First-principles data

Formula	Space group	Method	Result
CsRbSiO₃	C2/m, No. 12	PBE0	magnetic moment per atom 0.0 μB/atom
Lu3Cu6ScIn2O12	C2/m	r²SCAN+U	theoretical band-gap energy 1.9 eV